| formula | system | functional | remark | result |
|---|---|---|---|---|
| In-Ga-Zn oxide (amorphous, 1:2:1 metal atomic ratio) | O atom (of a hydroxyl; neighbours Ga at 1.87 Å (which has 4 O), Ga at 1.89 Å (5 O); H at 1.016 Å; 1.02 Å from the defect) at interstitial H (charge +1; as a hydroxyl; nearest metals Ga at 2.3 Å, Ga at 2.6 Å, In at 2.7 Å, Ga at 2.8 Å and In at 3.0 Å) | HSE06 on r2SCAN geometries | such values missed their lab check; a learned potential made the glass | ¹⁷O NMR quadrupolar coupling parameter C_Q 6.39 MHz; electric-field-gradient (EFG) asymmetry η 0.53 |
| In-Ga-Zn oxide (amorphous, 3:2:1 metal atomic ratio) | O atom (neighbours In at 2.09 Å (which has 6 O), In at 2.20 Å (6 O), In at 2.23 Å (6 O), In at 2.53 Å (5 O); 2.5 Å from the defect) at an O vacancy holding two H (charge 0; as two H on metals; the missing O was bonded to 2 In and 1 Ga; nearest metals Ga at 2.0 Å, In at 2.0 Å, In at 2.2 Å, Ga at 3.2 Å and Ga at 3.4 Å) | LAK on r2SCAN geometries | such values missed their lab check; a learned potential made the glass | ¹⁷O NMR quadrupolar coupling parameter C_Q 3.35 MHz; electric-field-gradient (EFG) asymmetry η 0.22 |
| In-Zn-O in the amorphous phase (In:Zn at. ratio 1:3) | O atom (bonded to 2 In and 2 Zn; to 1 In and 3 Zn without the defect; 2.99 Å from the defect) at interstitial H (charge +1; as a hydroxyl; nearest metals Zn at 2.4 Å, Zn at 2.5 Å, In at 2.6 Å, In at 2.9 Å and Zn at 2.9 Å) | LAK on r2SCAN geometries | such values missed their lab check; a learned potential made the glass; includes a lasting rearrangement of the glass | ¹⁷O NMR quadrupolar coupling parameter C_Q -1.51 MHz |
| a-InGaZnO4 model prepared by cooling at 3 K/ps | O atom (neighbours Ga at 2.11 Å (which has 5 O), In at 2.16 Å (5 O), In at 2.18 Å (5 O), In at 2.20 Å (6 O); 3.09 Å from the defect) at an O vacancy (charge +2; the missing O was bonded to 1 Ga and 2 Zn; nearest metals Zn at 2.1 Å, Ga at 2.1 Å, Zn at 2.9 Å, In at 2.9 Å and Ga at 3.1 Å) | LAK on r2SCAN geometries | such values missed their lab check; a learned potential made the glass; includes a lasting rearrangement of the glass | ¹⁷O NMR quadrupolar coupling parameter C_Q -1.39 MHz; electric-field-gradient (EFG) asymmetry η 0.89 |
| In-Ga-Zn oxide (amorphous, 3:1:1 metal atomic ratio) | O atom (bonded to 2 In and 2 Zn at 1.94 to 2.45 Å), sample 6, generated by quenching, no defect introduced | r2SCAN with semicore states | such values missed their lab check; a learned potential made the glass; the sign means little, as η is near 1 | ¹⁷O NMR quadrupolar coupling parameter C_Q -3.66 MHz |
| amorphous In-Ga oxide (In:Ga = 2:1) | O atom (bonded to 2 In and 1 Ga; to 3 In and 1 Ga without the defect; 3.94 Å from the defect) at interstitial H (charge -1; as a hydroxyl; nearest metals Ga at 2.5 Å, In at 2.7 Å, In at 2.8 Å, In at 3.0 Å and In at 3.1 Å) | HSE06 on r2SCAN geometries | such values missed their lab check; a learned potential made the glass; it may ionize in a larger cell; metals trap two of the electrons, and in HSE06 such forms are almost never as stable as charge +1; includes a lasting rearrangement of the glass | ¹⁷O NMR quadrupolar coupling parameter C_Q 5.23 MHz |
| Ga-Zn-O in the amorphous phase (Ga:Zn at. ratio 2:1) | O atom (bonded to 1 Ga and 3 Zn; 3.66 Å from the defect) at interstitial H (charge -1; as H on metal; nearest metals Ga at 1.6 Å, Ga at 2.7 Å, Zn at 2.8 Å, Zn at 3.0 Å and Ga at 3.0 Å) | DFT-r2SCAN | such values missed their lab check; a learned potential made the glass; usually not the lowest form at this charge; includes a lasting rearrangement of the glass | ¹⁷O NMR quadrupolar coupling parameter C_Q -2.21 MHz; electric-field-gradient (EFG) asymmetry η 0.27 |
| amorphous Ga-Zn oxide (Ga:Zn = 5:1) | O atom (bonded to 3 Ga at 1.82 to 2.12 Å), defect-free, quenched sample 5 | r2SCAN with semicore states | such values missed their lab check; a learned potential made the glass | ¹⁷O NMR quadrupolar coupling parameter C_Q 5.30 MHz |
| In-Zn-O in the amorphous phase (In:Zn at. ratio 5:1) | O atom (bonded to 3 In; to 4 In without the defect; 3.34 Å from the defect) at an O vacancy (charge 0; the missing O was bonded to 3 In; nearest metals In at 1.8 Å, In at 1.9 Å, In at 2.4 Å, Zn at 3.0 Å and In at 3.8 Å) | HSE06 on r2SCAN geometries | such values missed their lab check; a learned potential made the glass | ¹⁷O NMR quadrupolar coupling parameter C_Q 3.80 MHz |
| amorphous In-Ga oxide (In:Ga = 1:1) | O atom (bonded to 2 Ga; to 3 Ga without the defect; 2.64 Å from the defect) at an O vacancy holding one H (charge -1; as H on metal; the missing O was bonded to 2 In and 2 Ga; nearest metals Ga at 2.3 Å, In at 2.3 Å, Ga at 2.5 Å, In at 2.7 Å and Ga at 2.8 Å) | LAK on r2SCAN geometries | such values missed their lab check; a learned potential made the glass; it may ionize in a larger cell; metals trap two of the electrons, and in HSE06 such forms are almost never as stable as charge +1 | ¹⁷O NMR quadrupolar coupling parameter C_Q 5.60 MHz |
| In-Ga-O in the amorphous phase (In:Ga at. ratio 3:1) | O atom (bonded to 4 In; 2.45 Å from the defect) at interstitial H (charge -1; as H on metal; nearest metals In at 1.8 Å, In at 2.1 Å, In at 2.3 Å, In at 2.8 Å and In at 3.5 Å) | LAK on r2SCAN geometries | such values missed their lab check; a learned potential made the glass; usually not the lowest form at this charge; the sign means little, as η is near 1 | ¹⁷O NMR quadrupolar coupling parameter C_Q 1.40 MHz |
| In-Ga-O in the amorphous phase (In:Ga at. ratio 1:2) | O atom (bonded to 1 In and 2 Ga; 1.94 Å from the defect) at interstitial H (charge -1; as a hydroxyl; nearest metals Ga at 2.3 Å, In at 2.5 Å, In at 2.5 Å, In at 2.8 Å and Ga at 3.1 Å) | DFT-r2SCAN | such values missed their lab check; a learned potential made the glass; metals trap two of the electrons, and in HSE06 such forms are almost never as stable as charge +1; includes a lasting rearrangement of the glass | ¹⁷O NMR quadrupolar coupling parameter C_Q 4.48 MHz; electric-field-gradient (EFG) asymmetry η 0.80 |